[RPBE] CoNiGeSi [Pm]: density of states within about 0.2 eV of the Fermi level = 0.400 states/eV per atom
[optB88-vdW] WMoTe4 [P-6m2], +1% biaxial strain in the (0001) plane: hole mass (harmonic mean over directions) = 1.219 m_e, energy relative to the unstrained cell = 2.435 meV/atom, mean in-plane stress, positive in tension = 1.405 GPa
[LDA] TaTi2Ni2Si3 [Pm, no. 6] (remark: doubtful: it includes the strain energy of another functional's geometry): energy of formation = -0.45 eV/atom
[AM05] CuInGeSe4 [I-4, no. 82], (001) biaxial strain, ε = +2%: energy relative to the unstrained cell = 2.287 meV/atom, mean in-plane stress, positive in tension = 0.714 GPa